Within r2SCAN meta-GGA, a suspended (0001)-oriented film, 3.03 nm in thickness, of tantalum nitride (TaN) (space group P-6m2, hexagonal) (21-layer slab, Ta-terminated on both sides) (remark: magnetic here, unlike the bulk, perhaps spuriously) is found to have a relaxed interlayer distance between layers 1 and 2 from the top of 1.470 Å, a relaxed interlayer distance between layers 2 and 3 from the top of 1.415 Å and a relaxed interlayer distance between layers 3 and 4 from the top of 1.453 Å.

A suspended (101)-oriented film, 1.12 nm in thickness, of copper dialuminide (CuAl2) (space group I4/mcm, tetragonal) (18 atomic layers, Al termination top and bottom, bulk-truncated d12(Al–Cu) = 0.34 Å, ordered F adatoms (4.3 nm⁻²) on the top face only) was studied in r2SCAN meta-GGA, where its relaxed interlayer distance between layers 1 and 2 from the top equals 0.303 Å, its relaxed interlayer distance between layers 2 and 3 from the top equals 0.367 Å and its relaxed interlayer distance between layers 3 and 4 from the top equals 1.094 Å.